Simulation summary

Q: What does transition-state theory on rev-vdW-DF2//r²SCAN+rVV10 give for the reaction Mo(NtBu)2(NMe2)* + H2 → MoH(NtBu)(NHtBu)(NMe2)* on methylated amorphous SiO2 (a model of SiOCH), with 2.8 Si-CH3 and 1.4 OH per nm², carrying the product of O-H* + Mo(NtBu)2(NMe2)2 → O-Mo(NtBu)2(NMe2)* + HNMe2 (1.45 nm² cell, gas at 10 Pa) (remark: not checked against measurements; one patch of a glass that a learned potential made; the product can fall back, so it assumes a further step that takes 1 s; the reference surface relaxed to a lower form; the slab may have a lower form; with estimated vibrations)?
A: The base-10 logarithm of the per-site net rate in s⁻¹ at 150 °C, assuming no competing reactions is -15.2, the base-10 logarithm of the per-site net rate in s⁻¹ at 250 °C, assuming no competing reactions is -12.4, the base-10 logarithm of the per-site net rate in s⁻¹ at 350 °C, assuming no competing reactions is -12.2 and the base-10 logarithm of the per-site net rate in s⁻¹ at 450 °C, assuming no competing reactions is -12.1.